Calculated properties

Q: What does r2SCAN+rVV10 give for the band of the Si-O stretch of OH bonded to Si (mixed with the Si-O stretch of O bonded to Hf and Si; 2 modes per cell) at the reacting site after the step O-H* + O-Hf(C5H5)(NMe2)2* → (O)2Hf(C5H5)(NMe2)* + HNMe2 (earlier: HfCp(NMe2)3 binds at O-H and loses NMe2 as HNMe2) on amorphous SiO2 surface with 4.1 OH groups per nm² (1.5 nm² cell) (remark: such values missed their lab check in r2SCAN+rVV10; one small patch, and a learned potential made the glass; the product may have lower forms)?
A: The harmonic freq. (intensity-weighted avg.) is 974 cm⁻¹ and the harmonic frequency with H replaced by D is 973 cm⁻¹.

Task: estimate the HSE06 result for germanium incorporated on the phosphorus sublattice in ordered In0.25Al0.75P (P-43m) (an ordered alloy).
Answer: nearest-neighbour distance d_NN of Ge (neighbour: Al), charge +1 2.47 Å, Δr(Ge) from the lattice site, q = +1 0.27 Å, nearest-neighbour distance d_NN of Ge (neighbour: Al), charge 0 2.44 Å, Δr(Ge) from the lattice site, q = 0 0.11 Å, nearest-neighbour distance d_NN of Ge (neighbour: Al), charge -1 2.41 Å and Δr(Ge) from the lattice site, q = -1 0.04 Å

Q: What does HISS give for antimony incorporated on the zirconium sublattice in m-ZrO2 (net spin 0 μB at charge +1 and 1 μB at charge 0) (remark: one charge is never the lowest (negative U); the host also self-traps holes; such values missed their lab check)?
A: The vertical optical emission energy, defect to valence band, charge 0 before capture is 2.57 eV and the vertical valence-band-to-defect transition energy, initial charge +1 is 5.91 eV.

Q: What does DD-r2SCAN give for Si on Hf's site next to Si on Hf's site in monoclinic HfO2 (P21/c) (net spin 0 μB at charge 0 and 1 μB at charge -1) (remark: one charge is never the lowest (negative U); one vibration describes it poorly; other motions may carry the capture; the host also self-traps holes; from an extrapolated curve; such barriers missed their lab check, and real ones can be far lower)?
A: The Marcus barrier for hole capture in charge state -1 is 0.58 eV.

Q: What does rev-vdW-DF2 give for Al-terminated D023-ZrAl3(110) covered by a CO adlayer (1.47 nm² cell) (remark: not checked against measurements)?
A: The E_ads per adsorbate at 12.2 nm⁻² (average, negative = bound) is -0.73 eV.

Task: estimate the RPBE on r2SCAN geometries result for Sc migration by the vacancy mechanism in TiSi (Pnma) (on Ti's site, paired with a vacancy of Ti, axes b < c < a) (remark: the same calculation in r2SCAN missed its lab check).
Answer: activation energy for diffusion with a frozen-in vacancy concentration 2.98 eV

Task: estimate the optB88-vdW//rev-vdW-DF2 result for Al(N(CH3)2)3 adsorbed on Al-terminated RuAl(100) precovered with 11.2 F per nm² (1.61 nm² cell) (remark: the same calculation in rev-vdW-DF2 missed its lab check on clean surfaces; the layer rearranges into a higher form than its reference, and a lower one may exist; the search may have missed a lower arrangement of the layer; it binds differently on the clean surface).
Answer: adsorption energy penalty vs. the clean surface (positive = weaker binding) -0.40 eV

Task: estimate the HSE06 result for Ru on Al's site in wurtzite AlN (P63mc) (charge +2, spin 1/2, about Cs symmetry, nucleus: Al with 4 N at 1.86 to 1.96 Å, 3.05 Å from the atom with the most spin, mean of 2 alike).
Answer: ²⁷Al nuclear quadrupole coupling constant (NQCC) 9.31 MHz, quadrupolar asymmetry parameter η_Q 0.38, spin-up minus spin-down electron count in the atom's Voronoi cell 0.002 electrons and p-orbital spin population in the atom's PAW sphere 0.002 electrons

Task: estimate the DD-PBE0 on HSE06 geometries result for gold on a lattice site complexed with gallium on a lattice site in Si (charge +1, spin 1/2, about Cs symmetry, nucleus: Si with 3 Si at 2.33 to 2.37 Å and 1 Au at 2.44 Å, 4.09 Å from the atom with the most spin, mean of 2 alike).
Answer: spin-up minus spin-down electron count in the atom's Voronoi cell 0.068 electrons

Task: estimate the rev-vdW-DF2 result for the reaction IrCp(CO)2* → Ir(cyclo[CCHCHCHCH])(CO)2* + H* on Ir(111) precovered with 1.2 (Cp) per nm² (1.61 nm² cell) (remark: this method missed its lab check on clean surfaces' barriers; an adsorbate's ring lies on the surface, and has nearly left its metal).
Answer: forward barrier E_a,fwd, referenced to the adsorbed reactant 0.74 eV

Q: What does PBEsol on HSE06 geometries give for aluminum incorporated on the titanium sublattice complexed with an oxygen monovacancy in antiferrodistortive TiSrO3 (charge +2, spin 1/2, on the O site with 4 Sr and 2 Ti at a mean 2.49 Å, about C1 symmetry, nucleus: Sr with 11 O at 2.63 to 2.88 Å, 2.78 Å from the atom with the most spin, mean of 2 alike) (remark: some of the distortion may be the host's own; the isotropic part lacks core polarization)?
A: The isotropic HFC of ⁸⁷Sr is 1.10 MHz and the ⁸⁷Sr anisotropic hyperfine coupling b (A∥ = a + 2b) is -0.25 MHz.

Task: estimate the r2SCAN+rVV10//rev-vdW-DF2 result for CH3CH2OH(a) → CH3CHOH(a) + H(a) on the Pt(111) facet (remark: the same calculation in rev-vdW-DF2 missed its lab check).
Answer: forward barrier E_a,fwd, referenced to the adsorbed reactant 0.58 eV and apparent activation energy relative to the gas-phase reactant -0.30 eV

Q: What does HSE06 on r2SCAN geometries give for an O atom (bonded to 2 Ga and 1 Zn; 2.56 Å from the defect) at an O vacancy (charge +2; the missing O was bonded to 3 Ga; nearest metals Ga at 2.1 Å, Ga at 2.1 Å, Ga at 2.6 Å, Ga at 2.8 Å and Zn at 2.9 Å) in amorphous Ga-Zn mixed oxide with a molar Ga-to-Zn ratio of 2:1 (remark: such values missed their lab check; a learned potential made the glass)?
A: The oxygen-17 quadrupolar coupling C_Q is 4.92 MHz.

Q: What does HSE06 on r2SCAN geometries give for an O atom (bonded to 1 In and 3 Zn; 3.61 Å from the defect) at an O vacancy holding one H (charge -1; as H on metal; the missing O was bonded to 1 Ga and 3 Zn; nearest metals Ga at 1.8 Å, Zn at 2.0 Å, Zn at 2.0 Å, Zn at 2.6 Å and In at 3.3 Å) in amorphous oxide with a metal composition of In:Ga:Zn = 1:3:6 (remark: such values missed their lab check; a learned potential made the glass; it may ionize in a larger cell; metals trap two of the electrons, and in HSE06 such forms are almost never as stable as charge +1)?
A: The oxygen-17 quadrupolar coupling C_Q is -2.72 MHz.

Task: estimate the HSE06+rVV10 on r2SCAN+rVV10 geometries result for individual Ca atom on free-standing graphene with a pore-6 defect (six atoms of one ring removed), its 6 edge atoms each decorated with a single F (remark: the same calculation in r2SCAN+rVV10 missed its lab check; a lower state that displaces an atom of the sheet isn't counted).
Answer: −ΔE_ads at the most stable site, relative to the free atom 1.59 eV and energy relative to an adatom on the pristine sheet at its deepest site -0.69 eV

Task: estimate the RPBE//r2SCAN+rVV10 result for the reaction Pd* + 2 Cl* + 2 NMe3(g) → Pd vacancy + PdCl2(NMe3)2(g) at a top Pd atom (originally bonded to 4 Cl) on α-phase PdCl2(110) (1.55 nm² cell) (remark: not checked against measurements).
Answer: overall reaction energy per removed atom 0.18 eV

Q: What does r²SCAN give for an interstitial argon atom in ordered Hf0.5Zr0.5O2 (P2_1) (an ordered alloy)?
A: The Bader charge of the Ar atom in charge state 0 is -0.04 e.

Q: What does HSE06 ΔSCF on r2SCAN+rVV10 geometries give for an N atom (bonded to 2 C and Zr, and to Si of the surface; one of 3 alike) of intact adsorbed Zr(NEtMe)4 on bare β-Si3N4 (0001) surface (coverage 0.67 per nm²) (remark: its lab check passed, but had no case like this; the surface is metastable, as it has a lower form; partly dissociated, with a bond stretched by over 18%)?
A: The binding energy E_b of the nitrogen 1s level with respect to the vacuum level of the surface without adsorbates (calibrated to one measured line) is 404.58 eV and the N 1s core-level shift with respect to the substrate line is 1.92 eV.

Task: estimate the HSE06 on r2SCAN geometries result for an O atom (bonded to 2 In and 1 Ga; 3.76 Å from the defect) at interstitial H (charge +1; as a hydroxyl; nearest metals In at 2.5 Å, In at 2.5 Å, In at 2.8 Å, In at 3.0 Å and In at 3.3 Å) in amorphous oxide with a metal composition of In:Ga:Zn = 4:1:1 (remark: such values missed their lab check; a learned potential made the glass).
Answer: oxygen-17 quadrupolar coupling C_Q 6.13 MHz

Task: estimate the CCSD(T)//ωB97X-D3(BJ) result for gas-phase ligand exchange between RhH2Cl and SiH4 to form RhH3 and SiH3Cl (remark: not checked against measurements).
Answer: heat of reaction ΔH at 298 K -53.3 kJ/mol

Task: estimate the r²SCAN result for W substituting for Ru at the RuAl(110)/Si-terminated 3C-SiC(111) coincidence interface (one solute atom per 1.64 nm², matched at 13:20 surface cells, rotated by 16.1°, SiC strained by 0.8% and -1.3%) (remark: this method missed its lab check; an idealized interface, with no sites tried inside the SiC; the host has moments that may be an artifact; includes a transfer of charge that parted faces wouldn't have).
Answer: solute-induced change in the work of separation per solute atom in the Rice-Wang model, solute on the SiC side after fracture (negative = embrittling) 2.05 eV and change in interfacial work of separation ΔW_sep per area, solute on the SiC side after fracture 0.20 J m⁻²

Q: What does BEEF-vdW on rev-vdW-DF2 geometries give for an ordered monolayer of the carboxylic acid C13H23F3O2 (R-COOH → RCOO* + ½ H2, R = 12,12,12-trifluorododecyl) on (0001) face of bare cobalt (4.76 molecules per nm², 1 per cell) (remark: not checked against measurements; uncertain by about 0.2 μB)?
A: The adsorbate-induced shift in the spin moment of the FM slab is 0.0 μB per molecule.

Task: estimate the HSE06 result for Ga on Al's site next to La on Al's site in α-Al2O3 (R-3c) (charge -1, spin 1/2, about C1 symmetry) (remark: this charge is never the stable one).
Answer: total spin population on the Al atoms 0.03 electrons, total spin population on the Ga atoms 0.45 electrons, total spin population on the La atoms 0.00 electrons and total spin population on the O atoms 0.53 electrons

Q: What does r2SCAN on HSE06 geometries give for iridium incorporated on the zinc sublattice in ZnO (charge +2, spin 1/2, about Cs symmetry, nucleus: O with 4 Zn at 1.94 to 1.98 Å, 3.93 Å from the atom with the most spin) (remark: sensitive to the k-mesh; rough, as it's sensitive to the k-mesh; in a test radical the isotropic part was over 25% off the all-electron value)?
A: The isotropic hyperfine interaction with the oxygen-17 nucleus is -6.30 MHz and the uniaxial hyperfine constant b of the oxygen-17 nucleus (A∥ = a + 2b) is -1.45 MHz.